At the PBEsol ΔSCF on r²SCAN+rVV10 geometries level, a surface Hf atom (bonded to 5 F and O, and to Cl of the adsorbate; 1.8 Å below the adsorbate-free surface's top heavy atom) beside intact adsorbed ZrCl4 on F/a-HfO2 at 6.7 F atoms nm⁻² (at a coverage of 0.84/nm²) (remark: its lab check passed, but had no case like this; one small patch, and a learned potential made the glass; the surface is metastable, as it has a lower form; its calibration, in a metal, may not carry over; a bond of the surface opens; less sure for a transition metal in a compound) shows a binding energy Eb of the hafnium 4f7/2 level with respect to the vacuum level of the surface without adsorbates (calibrated to one measured line) of 22.66 eV.